First-principles data

r2SCAN ΔSCF predicts that the Sn(Hf)–S(O) pair in monoclinic HfO2 (charge +2, on the O site with 3 Hf at 2.04 to 2.14 Å, atom: Sn with 6 O at 2.03 to 2.22 Å, part of the defect) (remark: such values missed their lab check, which had only other elements) has a Sn 3d core-level binding energy shift relative to substitutional Sn on the Hf site in charge state 0 of 0.66 eV, a Sn 3d BE shift due to initial-state effects, relative to the Sn-on-Hf defect at q = 0 of 0.68 eV and a final-state contribution to the Sn 3d core-level shift relative to Sn on the Hf site in charge state 0 of -0.02 eV.